Simulation summary

Formula & Functional & Remark & Result \\
\hline
the Σ33 (118)[1-10] symmetric tilt grain boundary in bcc W & r²SCAN & this method missed its lab check & GBE 2.571 J/m^2; interfacial excess volume per unit area 0.30 angstrom \\
Σ7 (321)[-111] symmetric tilt grain boundary in diamond-cubic Si & GGA-PBEsol & not checked against measurements & grain boundary formation energy 0.621 J/m^2 \\
CSL Σ3 asymmetric tilt grain boundary (441)/(225), common axis [1-10], in fcc rhodium & GGA-PBEsol & the same calculation in r2SCAN missed its lab check & grain boundary formation energy 0.793 J/m^2 \\
symmetric tilt grain boundary in hcp Os with tilt axis [1-210] and grain boundary plane (30-32) & r²SCAN & this method missed its lab check & GBE 2.095 J/m^2; interfacial excess volume per unit area 0.22 angstrom \\
the Σ83 (735)[11-2] symmetric tilt grain boundary in CsCl-type IrAl & GGA-PBEsol & not checked against measurements & grain boundary formation energy 1.489 J/m^2 \\
the Σ97 (978)[11-2] symmetric tilt grain boundary in bcc Mo & r²SCAN & this method missed its lab check & GBE 2.137 J/m^2; interfacial excess volume per unit area 0.26 angstrom \\
the (102)[010] symmetric tilt grain boundary in β-Sn & r²SCAN & this method missed its lab check; r2SCAN puts another bulk phase lower; a lower structure may exist; may depend on the cell's size; sensitive to the k-points & grain boundary formation energy 0.225 J/m^2; grain boundary excess volume per unit area 0.38 angstrom \\
(20-21) twin boundary in WC-type MoP & GGA-PBEsol & not checked against measurements & grain boundary formation energy 1.544 J/m^2 \\
Σ7 (111) twist grain boundary in fcc Al & GGA-PBEsol & the same calculation in r2SCAN missed its lab check & grain boundary formation energy 0.252 J/m^2 \\
the asymmetric 64° grain boundary (7 -5 10)/(3 -1 22) in C11b MoSi2 & RPBE & not checked against measurements & GBE 2.1 J/m^2 \\
Σ29 (423)[11-2] symmetric tilt grain boundary in fluorite CoSi2 & GGA-PBEsol & not checked against measurements; may include another fault beside the boundary; a lower structure may exist & grain boundary formation energy 1.266 J/m^2 \\
Σ93 (825)[11-2] symmetric tilt grain boundary in fcc Cu & r²SCAN & this method missed its lab check & GBE 0.903 J/m^2; interfacial excess volume per unit area 0.25 angstrom \\
Σ = 19 (116)[1-10] symmetrical tilt boundary in CsCl-type NiAl & RPBE & not checked against measurements & grain boundary formation energy 0.944 J/m^2 \\
the (43-72) twin boundary in hcp Ru & r²SCAN & this method missed its lab check & GBE 2.112 J/m^2; interfacial excess volume per unit area 0.31 angstrom \\
the Σ57 (558)[1-10] symmetric tilt grain boundary in bcc Nb & GGA-PBEsol & the same calculation in r2SCAN missed its lab check; may depend on the cell's size & grain boundary formation energy 0.872 J/m^2 \\
Σ99 (557)[1-10] symmetric tilt grain boundary in diamond-cubic Ge & GGA-PBEsol & not checked against measurements; a lower structure may exist; may depend on the cell's size & grain boundary formation energy 0.352 J/m^2 \\